Simulation summary

| Compound | Symmetry | System | Theory | Remark | Result | experiment |
|---|---|---|---|---|---|---|
| BaRhCu<sub>2</sub> | R3m | - | SOGGA11 | - | N(E) within ~0.2 eV of E<sub>F</sub> 0.469 states/eV per atom; Fermi-surface average of v<sub>F</sub> 5.570 10⁵ m/s | - |
| MgRh<sub>2</sub>PdB | P4/mmm | - | LDA | - | N(E) within ~0.2 eV of E<sub>F</sub> 0.873 states/eV per atom | - |
| Nb | Fddd | - | TPSS | - | N(E) within ~0.2 eV of E<sub>F</sub> 1.143 states/eV per atom; Fermi-surface average of v<sub>F</sub> 5.318 10⁵ m/s | - |
| BaPdLi<sub>2</sub> | R-3m | in the BaPdAg<sub>2</sub> lattice | r²SCAN | - | N(E) within ~0.2 eV of E<sub>F</sub> 0.575 states/eV per atom; Fermi-surface average of v<sub>F</sub> 3.754 10⁵ m/s; free-carrier plasma energy averaged over all directions 3.251 eV; in-plane Drude plasma frequency 3.317 eV; intraband plasma energy for polarisation parallel to the c axis 3.114 eV; orientation-averaged ρλ product 24.71 10⁻¹⁶ Ω m² | - |
| Ca<sub>2</sub>Ag | I4/mcm | - | optB88-vdW | - | N(E) within ~0.2 eV of E<sub>F</sub> 0.791 states/eV per atom | - |
| CuInSb | P4/nmm | - | GGA-PBEsol | - | N(E) within ~0.2 eV of E<sub>F</sub> 0.405 states/eV per atom; Voigt–Reuss–Hill shear modulus 16.80 GPa; E<sub>Hill</sub> 46.84 GPa; second-order elastic constant C<sub>11</sub> 95.03 GPa; second-order elastic constant C<sub>12</sub> 80.24 GPa; second-order elastic constant C<sub>13</sub> 48.32 GPa | - |
| Ti<sub>5</sub>Ni<sub>3</sub> | P4/mmm | - | r²SCAN | - | N(E) within ~0.2 eV of E<sub>F</sub> 0.964 states/eV per atom; Voigt–Reuss–Hill shear modulus 50.16 GPa; E<sub>Hill</sub> 135.6 GPa; second-order elastic constant C<sub>11</sub> 230.6 GPa; second-order elastic constant C<sub>12</sub> 105.1 GPa; second-order elastic constant C<sub>13</sub> 135.1 GPa | - |
| zirconium(IV) telluride (ZrTe<sub>2</sub>) | R-3m | - | HSE06+D3(BJ) | - | N(E) within ~0.2 eV of E<sub>F</sub> 0.206 states/eV per atom | - |
| LiMoOsAl | F-43m | - | HSE | - | N(E) within ~0.2 eV of E<sub>F</sub> 0.055 states/eV per atom; Voigt–Reuss–Hill shear modulus 105.6 GPa; E<sub>Hill</sub> 271.5 GPa; second-order elastic constant C<sub>11</sub> 303.9 GPa; second-order elastic constant C<sub>12</sub> 164.2 GPa; second-order elastic constant C<sub>44</sub> 139.3 GPa | - |
| LaIr2Zn2B | P4/mmm | - | GGA-PBEsol | - | N(E) within ~0.2 eV of E<sub>F</sub> 0.232 states/eV per atom; Voigt–Reuss–Hill shear modulus 99.61 GPa; E<sub>Hill</sub> 247.5 GPa; second-order elastic constant C<sub>11</sub> 385.6 GPa; second-order elastic constant C<sub>12</sub> 96.36 GPa; second-order elastic constant C<sub>13</sub> 63.58 GPa | - |
| titanium(I) fluoride (TiF) | R-3m | biaxially strained by +2% in the (0001) plane, cell otherwise fixed | HSE06+D3(BJ) | doubtful: the average over energy may be far from the value at the Fermi level itself, and can even change the other way | N(E) within ~0.2 eV of E<sub>F</sub> 0.151 states/eV per atom; Fermi-surface average of v<sub>F</sub> 1.263 10⁵ m/s | - |
| face-centered cubic gold | - | - | AM05 | - | N(E) within ~0.2 eV of E<sub>F</sub> 0.283 states/eV per atom; Fermi-surface average of v<sub>F</sub> 13.40 10⁵ m/s; free-carrier plasma energy averaged over all directions 8.962 eV; orientation-averaged ρλ product 8.334 10⁻¹⁶ Ω m² | plasma energy = 8.7 eV |
| TiNbMoAl | P4mm | - | LDA | - | N(E) within ~0.2 eV of E<sub>F</sub> 0.463 states/eV per atom; Fermi-surface average of v<sub>F</sub> 3.140 10⁵ m/s | - |
| BaNi2As2 | P-3m1 | - | HSE | - | N(E) within ~0.2 eV of E<sub>F</sub> 0.424 states/eV per atom | - |
| Hg<sub>2</sub>SnPbAs<sub>4</sub> | I-42m | - | r²SCAN | - | N(E) within ~0.2 eV of E<sub>F</sub> 0.142 states/eV per atom | - |
| Zr<sub>2</sub>NbMoC<sub>3</sub> | R3m | - | GGA-PBEsol | - | N(E) within ~0.2 eV of E<sub>F</sub> 0.483 states/eV per atom; Voigt–Reuss–Hill shear modulus 73.32 GPa; E<sub>Hill</sub> 199.0 GPa; second-order elastic constant C<sub>11</sub> 404.7 GPa; second-order elastic constant C<sub>12</sub> 147.5 GPa; second-order elastic constant C<sub>13</sub> 143.8 GPa | - |
| MnSeF | P3m1 | - | HSE | - | N(E) within ~0.2 eV of E<sub>F</sub> 0.202 states/eV per atom; spin polarization ratio near the Fermi energy 99.85 %; max. atomic spin moment m<sub>s</sub> 4.179 Bohr magnetons | - |
| scandium dioxide (ScO<sub>2</sub>) | P-1 | under uniaxial strain of +2% in the [001] direction | HSE | - | N(E) within ~0.2 eV of E<sub>F</sub> 0.119 states/eV per atom; strain energy E<sub>s</sub> 1.497 meV/atom; σ<sub>uniaxial</sub> (tensile > 0) 1.679 GPa | - |
| VCr<sub>3</sub> | Immm | - | r²SCAN | - | N(E) within ~0.2 eV of E<sub>F</sub> 0.499 states/eV per atom; Fermi-surface average of v<sub>F</sub> 5.450 10⁵ m/s | - |
| Hf<sub>2</sub>GeN | P6<sub>3</sub>/mmc | under biaxial strain of -1.2% in the (0001) plane | rev-vdW-DF2 | - | N(E) within ~0.2 eV of E<sub>F</sub> 0.343 states/eV per atom; strain energy E<sub>s</sub> 2.531 meV/atom; mean in-plane normal stress in the tension-positive convention -2.457 GPa | - |
| LaPtPb<sub>3</sub> | I4mm | - | rev-vdW-DF2 | - | N(E) within ~0.2 eV of E<sub>F</sub> 0.411 states/eV per atom | - |
| Sc2SeS | R3m | - | WC | - | N(E) within ~0.2 eV of E<sub>F</sub> 0.492 states/eV per atom; Fermi-surface average of v<sub>F</sub> 2.963 10⁵ m/s | - |
| CaAgCdSi<sub>2</sub> | I-4m2 | - | GGA-PBEsol | - | N(E) within ~0.2 eV of E<sub>F</sub> 0.189 states/eV per atom; Voigt–Reuss–Hill shear modulus 43.56 GPa; E<sub>Hill</sub> 110.2 GPa; second-order elastic constant C<sub>11</sub> 134.1 GPa; second-order elastic constant C<sub>12</sub> 37.92 GPa; second-order elastic constant C<sub>13</sub> 52.00 GPa | - |
| IrGe | P4/nmm | - | GGA-PBEsol | - | N(E) within ~0.2 eV of E<sub>F</sub> 0.771 states/eV per atom; Fermi-surface average of v<sub>F</sub> 4.262 10⁵ m/s; free-carrier plasma energy averaged over all directions 5.608 eV; in-plane Drude plasma frequency 6.133 eV; intraband plasma energy for polarisation parallel to the c axis 4.373 eV; orientation-averaged ρλ product 8.056 10⁻¹⁶ Ω m² | - |
| Hf<sub>2</sub>V<sub>2</sub>CN<sub>2</sub> | Imm2 | - | r²SCAN+SOC | - | N(E) within ~0.2 eV of E<sub>F</sub> 0.534 states/eV per atom | - |
| tungsten monohydride (WH) | P6<sub>3</sub>/mmc | biaxially strained by -4.5% in the (0001) plane, cell otherwise fixed | HSE | - | N(E) within ~0.2 eV of E<sub>F</sub> 0.260 states/eV per atom; Fermi-surface average of v<sub>F</sub> 5.343 10⁵ m/s; strain energy E<sub>s</sub> 94.81 meV/atom; mean in-plane normal stress in the tension-positive convention -43.60 GPa | - |
| Ti<sub>2</sub>Pt<sub>2</sub>NiCuAl<sub>2</sub> | P-4m2 | under uniaxial strain of -2% in the [001] direction | SG4 | - | N(E) within ~0.2 eV of E<sub>F</sub> 0.633 states/eV per atom; strain energy E<sub>s</sub> 0.608 meV/atom; σ<sub>uniaxial</sub> (tensile > 0) -0.730 GPa | - |
| Cu6InSn | Fm-3m | on the lattice of Ag6InSn | MS2 | - | N(E) within ~0.2 eV of E<sub>F</sub> 0.360 states/eV per atom | - |
| BaCuSn | P-6m2 | on the lattice of BaAuSn | r²SCAN | doubtful: it relaxed to a cell whose proportions differ from the given one's by over 8% | N(E) within ~0.2 eV of E<sub>F</sub> 0.717 states/eV per atom; Fermi-surface average of v<sub>F</sub> 4.052 10⁵ m/s | - |
| KIn<sub>2</sub> | Imma | - | AM05 | - | N(E) within ~0.2 eV of E<sub>F</sub> 0.609 states/eV per atom | - |
| Y<sub>3</sub>PdAg<sub>2</sub> | P4/mmm | - | HSE | - | N(E) within ~0.2 eV of E<sub>F</sub> 0.645 states/eV per atom; Voigt–Reuss–Hill shear modulus 23.24 GPa; E<sub>Hill</sub> 62.98 GPa; second-order elastic constant C<sub>11</sub> 98.55 GPa; second-order elastic constant C<sub>12</sub> 64.66 GPa; second-order elastic constant C<sub>13</sub> 58.79 GPa | - |
| VFe<sub>2</sub>Cu | I-4m2 | in the VCuPd<sub>2</sub> lattice | GGA-PBEsol | doubtful | N(E) within ~0.2 eV of E<sub>F</sub> 0.902 states/eV per atom; Fermi-surface average of v<sub>F</sub> 2.343 10⁵ m/s; spin polarization ratio near the Fermi energy -57.28 %; max. atomic spin moment m<sub>s</sub> 2.320 Bohr magnetons | - |